Calculations on monoclinic Tl₂ZnSe₂S₂ (C2, monoclinic) with r2SCAN yield an electron effective mass in the lightest direction of 0.08 m_e, a maximum directional electron effective mass of 0.17 m_e, a conduction-band density of states effective mass of 0.11 m_e, an interband spacing to the next-higher band at the electron band edge of 1.06 eV, a minimum energy separation to the next conduction band for states near the CBM of 0.96 eV and a hole effective mass in the lightest direction of 0.12 m_e.
Calculations on cubic Os-Hf-Sn compound Os₂HfSn (Fm-3m, cubic) with PBE yield an electron effective mass in the lightest direction of 0.965 m_e, a maximum directional electron effective mass of 0.965 m_e, a conduction-band density of states effective mass of 3.914 m_e, an interband spacing to the next-higher band at the electron band edge of 0.22 eV, a hole effective mass in the lightest direction of 0.131 m_e and a maximum eigenvalue of the hole effective-mass tensor of 0.131 m_e.
Calculations on SrCaPb (Pnma) with r2SCAN yield an electron effective mass in the lightest direction of 0.11 m_e, a maximum directional electron effective mass of 0.84 m_e, a conduction-band density of states effective mass of 0.42 m_e, an interband spacing to the next-higher band at the electron band edge of 0.28 eV, a minimum energy separation to the next conduction band for states near the CBM of 0.23 eV and a hole effective mass in the lightest direction of 0.17 m_e.
Calculations on LiBeSb (R3m) with r2SCAN+rVV10 yield an electron effective mass in the lightest direction of 0.29 m_e, a maximum directional electron effective mass of 1.19 m_e, a conduction-band density of states effective mass of 2.49 m_e, an interband spacing to the next-higher band at the electron band edge of 0.38 eV, a minimum energy separation to the next conduction band for states near the CBM of 0.25 eV and an energy of the lowest opposite-spin conduction state above the conduction band minimum of 0.00 eV.
With r2SCAN, we obtain for Ba2ZrSnO6 (P4/mmm) an electron effective mass in the lightest direction of 0.35 m_e, a maximum directional electron effective mass of 0.63 m_e, a conduction-band density of states effective mass of 0.42 m_e, an interband spacing to the next-higher band at the electron band edge of 1.00 eV, a minimum energy separation to the next conduction band for states near the CBM of 0.88 eV and an energy of the lowest opposite-spin conduction state above the conduction band minimum of 0.00 eV.
Calculations on hexagonal NaGeP (P6₃mc, hexagonal) with PBE yield an electron effective mass in the lightest direction of 0.24 m_e, a maximum directional electron effective mass of 0.44 m_e, a conduction-band density of states effective mass of 0.94 m_e, an interband spacing to the next-higher band at the electron band edge of 1.08 eV, a minimum energy separation to the next conduction band for states near the CBM of 0.90 eV and a hole effective mass in the lightest direction of 0.18 m_e.
Calculations on monoclinic Al₂GeI₈ (C2/m, monoclinic) with r2SCAN yield an electron effective mass in the lightest direction of 0.46 m_e, a maximum directional electron effective mass of 1.27 m_e, a conduction-band density of states effective mass of 1.24 m_e, an interband spacing to the next-higher band at the electron band edge of 0.27 eV, a minimum energy separation to the next conduction band for states near the CBM of 0.12 eV and a hole effective mass in the lightest direction of 1.75 m_e.
With r2SCAN, we obtain for Sr2CdAs2 (Cmc21) an electron effective mass in the lightest direction of 0.13 m_e, a maximum directional electron effective mass of 0.17 m_e, a conduction-band density of states effective mass of 0.14 m_e, an interband spacing to the next-higher band at the electron band edge of 0.96 eV, a minimum energy separation to the next conduction band for states near the CBM of 0.85 eV and a hole effective mass in the lightest direction of 0.22 m_e.
Calculations on tetragonal copper indium telluride (I-42d, tetragonal) with r2SCAN yield an electron effective mass in the lightest direction of 0.06 m_e, a maximum directional electron effective mass of 0.07 m_e, a conduction-band density of states effective mass of 0.06 m_e, an interband spacing to the next-higher band at the electron band edge of 0.97 eV, a minimum energy separation to the next conduction band for states near the CBM of 0.86 eV and a hole effective mass in the lightest direction of 0.50 m_e. Experiment gives it an electron mass of 0.155 m_e (density-of-states, donor degeneracy factor 1/2 assumed, carrier concentration vs temperature) and a hole mass of 0.158 m_e (chalcopyrite, split-off, optical).
Calculations on SbAsTe3 (P-3m1) with r2SCAN yield an electron effective mass in the lightest direction of 0.12 m_e, a maximum directional electron effective mass of 0.21 m_e, a conduction-band density of states effective mass of 0.67 m_e, an interband spacing to the next-higher band at the electron band edge of 0.44 eV, a minimum energy separation to the next conduction band for states near the CBM of 0.17 eV and a hole effective mass in the lightest direction of 0.33 m_e.
Calculations on rhombohedral AlGeTe (R-3m, rhombohedral) with r2SCAN+D4 yield an electron effective mass in the lightest direction of 0.07 m_e, a maximum directional electron effective mass of 0.61 m_e, a conduction-band density of states effective mass of 0.13 m_e, an interband spacing to the next-higher band at the electron band edge of 1.17 eV, a minimum energy separation to the next conduction band for states near the CBM of 1.12 eV and a hole effective mass in the lightest direction of 0.16 m_e.
With r2SCAN, we obtain for YCuS2 (P3m1) an electron effective mass in the lightest direction of 0.648 m_e, a maximum directional electron effective mass of 1.988 m_e, a conduction-band density of states effective mass of 2.191 m_e, an interband spacing to the next-higher band at the electron band edge of 2.34 eV, a hole effective mass in the lightest direction of 0.639 m_e and a maximum eigenvalue of the hole effective-mass tensor of 1.223 m_e.
Calculations on tetragonal Na-Sc-Sn compound NaScSn (P4/nmm, tetragonal) with r2SCAN yield an electron effective mass in the lightest direction of 0.53 m_e, a maximum directional electron effective mass of 0.78 m_e, a conduction-band density of states effective mass of 1.44 m_e, an interband spacing to the next-higher band at the electron band edge of 0.28 eV, a minimum energy separation to the next conduction band for states near the CBM of 0.02 eV and a hole effective mass in the lightest direction of 1.44 m_e.
With PBE, we obtain for rhombohedral LiGa₂SbO₆ (R3, rhombohedral) an electron effective mass in the lightest direction of 0.28 m_e, a maximum directional electron effective mass of 0.30 m_e, a conduction-band density of states effective mass of 0.29 m_e, an interband spacing to the next-higher band at the electron band edge of 4.41 eV, a minimum energy separation to the next conduction band for states near the CBM of 4.29 eV and a hole effective mass in the lightest direction of 2.73 m_e.
With r2SCAN, we obtain for Rb3ScP2 (Ibam) an electron effective mass in the lightest direction of 0.48 m_e, a maximum directional electron effective mass of 0.63 m_e, a conduction-band density of states effective mass of 0.52 m_e, an interband spacing to the next-higher band at the electron band edge of 0.70 eV, a minimum energy separation to the next conduction band for states near the CBM of 0.61 eV and a hole effective mass in the lightest direction of 0.54 m_e.
With r2SCAN+rVV10, we obtain for TlSmSe2 (R-3m) an electron effective mass in the lightest direction of 0.50 m_e, a maximum directional electron effective mass of 5.28 m_e, a conduction-band density of states effective mass of 2.63 m_e, an interband spacing to the next-higher band at the electron band edge of 0.47 eV, a minimum energy separation to the next conduction band for states near the CBM of 0.37 eV and a hole effective mass in the lightest direction of 0.18 m_e.
With a calculation of effective masses (r2SCAN on HSE06's structure, without spin-orbit coupling), we obtain for tetragonal beryllium palladium sulfide (BePdS₂) (P4₂/mmc, tetragonal) an electron effective mass in the lightest direction of 0.19 m_e, a maximum directional electron effective mass of 0.36 m_e, a conduction-band density of states effective mass of 0.71 m_e, an interband spacing to the next-higher band at the electron band edge of 2.04 eV, a minimum energy separation to the next conduction band for states near the CBM of 1.86 eV and an energy of the lowest opposite-spin conduction state above the conduction band minimum of 0.00 eV.
Calculations on Tl2TeO3 (P-3m1) with r2SCAN yield an electron effective mass in the lightest direction of 1.31 m_e, a maximum directional electron effective mass of 3.11 m_e, a conduction-band density of states effective mass of 3.63 m_e, an interband spacing to the next-higher band at the electron band edge of 0.22 eV, a minimum energy separation to the next conduction band for states near the CBM of 0.02 eV and a hole effective mass in the lightest direction of 1.24 m_e.
With r2SCAN, we obtain for trigonal calcium antimonide (P-3m1, trigonal) an electron effective mass in the lightest direction of 0.66 m_e, a maximum directional electron effective mass of 0.76 m_e, a conduction-band density of states effective mass of 1.66 m_e, an interband spacing to the next-higher band at the electron band edge of 1.17 eV, a minimum energy separation to the next conduction band for states near the CBM of 0.66 eV and an energy of the lowest opposite-spin conduction state above the conduction band minimum of 0.00 eV.
With r2SCAN, we obtain for α-mercury sulfide an electron effective mass in the lightest direction of 0.381 m_e, a maximum directional electron effective mass of 0.771 m_e, a conduction-band density of states effective mass of 0.642 m_e, an interband spacing to the next-higher band at the electron band edge of 1.90 eV, a hole effective mass in the lightest direction of 1.601 m_e and a maximum eigenvalue of the hole effective-mass tensor of 3.991 m_e. As measured, HgS (β, F-43m) has an electron mass of 0.028 m_e.
With r2SCAN, we obtain for tetragonal copper(I) tetraiodomercurate(II) (P-42m, tetragonal) an electron effective mass in the lightest direction of 0.26 m_e, a maximum directional electron effective mass of 0.28 m_e, a conduction-band density of states effective mass of 0.27 m_e, an interband spacing to the next-higher band at the electron band edge of 2.51 eV, a minimum energy separation to the next conduction band for states near the CBM of 2.29 eV and a hole effective mass in the lightest direction of 1.09 m_e.
With PBEsol, we obtain for monoclinic dilead molybdate (C2/m, monoclinic) an electron effective mass in the lightest direction of 0.68 m_e, a maximum directional electron effective mass of 1.94 m_e, a conduction-band density of states effective mass of 1.29 m_e, an interband spacing to the next-higher band at the electron band edge of 0.35 eV, a minimum energy separation to the next conduction band for states near the CBM of 0.18 eV and an energy of the lowest opposite-spin conduction state above the conduction band minimum of 0.00 eV.
Calculations on tetragonal gold(I) iodide (P4₂/ncm, tetragonal) with r2SCAN+D4 yield an electron effective mass in the lightest direction of 0.42 m_e, a maximum directional electron effective mass of 0.57 m_e, a conduction-band density of states effective mass of 1.37 m_e, an interband spacing to the next-higher band at the electron band edge of 0.09 eV, a minimum energy separation to the next conduction band for states near the CBM of 0.00 eV and a hole effective mass in the lightest direction of 0.43 m_e.
Calculations on monoclinic NbSe₂Br₂ (C2/m, monoclinic) with r2SCAN yield an electron effective mass in the lightest direction of 0.27 m_e, a maximum directional electron effective mass of 7.46 m_e, a conduction-band density of states effective mass of 4.39 m_e, an interband spacing to the next-higher band at the electron band edge of 0.87 eV, a minimum energy separation to the next conduction band for states near the CBM of 0.72 eV and a hole effective mass in the lightest direction of 0.96 m_e.
Calculations on Li2MgHgSb2 (I-42d) with r2SCAN yield an electron effective mass in the lightest direction of 0.22 m_e, a maximum directional electron effective mass of 0.32 m_e, a conduction-band density of states effective mass of 0.28 m_e, an interband spacing to the next-higher band at the electron band edge of 0.33 eV, a minimum energy separation to the next conduction band for states near the CBM of 0.00 eV and a hole effective mass in the lightest direction of 0.36 m_e.
Calculations on monoclinic CuInGe₂P₄ (Pc, monoclinic) with r2SCAN yield an electron effective mass in the lightest direction of 0.28 m_e, a maximum directional electron effective mass of 1.29 m_e, a conduction-band density of states effective mass of 1.73 m_e, an interband spacing to the next-higher band at the electron band edge of 0.27 eV, a minimum energy separation to the next conduction band for states near the CBM of 0.01 eV and an energy of the lowest opposite-spin conduction state above the conduction band minimum of 0.00 eV.
Calculations on ReAlSi (Imm2) with r2SCAN yield an electron effective mass in the lightest direction of 0.40 m_e, a maximum directional electron effective mass of 0.76 m_e, a conduction-band density of states effective mass of 1.06 m_e, an interband spacing to the next-higher band at the electron band edge of 1.79 eV, a minimum energy separation to the next conduction band for states near the CBM of 0.66 eV and a hole effective mass in the lightest direction of 0.19 m_e.
With r2SCAN, we obtain for rhombohedral indium monotelluride (R-3m, rhombohedral) an electron effective mass in the lightest direction of 0.15 m_e, a maximum directional electron effective mass of 0.17 m_e, a conduction-band density of states effective mass of 0.16 m_e, an interband spacing to the next-higher band at the electron band edge of 1.24 eV, a minimum energy separation to the next conduction band for states near the CBM of 1.17 eV and a hole effective mass in the lightest direction of 0.12 m_e. In experiments on InTe (tetragonal, I4/mcm), the electron mass is 0.09 m_e and the hole mass is 0.26 m_e.
With r2SCAN, we obtain for orthorhombic InSnSeCl (Pmn2₁, orthorhombic) an electron effective mass in the lightest direction of 0.13 m_e, a maximum directional electron effective mass of 0.52 m_e, a conduction-band density of states effective mass of 0.39 m_e, an interband spacing to the next-higher band at the electron band edge of 0.82 eV, a minimum energy separation to the next conduction band for states near the CBM of 0.63 eV and a hole effective mass in the lightest direction of 0.11 m_e.
With r2SCAN+rVV10, we obtain for monoclinic silver cadmium indium selenide (Ag₂Cd₅In₄Se₁₂) (P2₁, monoclinic) an electron effective mass in the lightest direction of 0.11 m_e, a maximum directional electron effective mass of 0.12 m_e, a conduction-band density of states effective mass of 0.11 m_e, an interband spacing to the next-higher band at the electron band edge of 1.22 eV, a minimum energy separation to the next conduction band for states near the CBM of 1.06 eV and an energy of the lowest opposite-spin conduction state above the conduction band minimum of 0.00 eV.
With r2SCAN, we obtain for tetragonal sodium aluminum tin sulfide (NaAlSnS₄) (I-4, tetragonal) an electron effective mass in the lightest direction of 0.53 m_e, a maximum directional electron effective mass of 0.66 m_e, a conduction-band density of states effective mass of 0.53 m_e, an interband spacing to the next-higher band at the electron band edge of 1.22 eV, a minimum energy separation to the next conduction band for states near the CBM of 1.19 eV and an energy of the lowest opposite-spin conduction state above the conduction band minimum of 0.00 eV.
Calculations on orthorhombic gallium tin oxide (Ga₂SnO₄) (Ama2, orthorhombic) with PBEsol yield an electron effective mass in the lightest direction of 0.81 m_e, a maximum directional electron effective mass of 1.35 m_e, a conduction-band density of states effective mass of 1.43 m_e, an interband spacing to the next-higher band at the electron band edge of 0.59 eV, a minimum energy separation to the next conduction band for states near the CBM of 0.34 eV and a hole effective mass in the lightest direction of 1.59 m_e.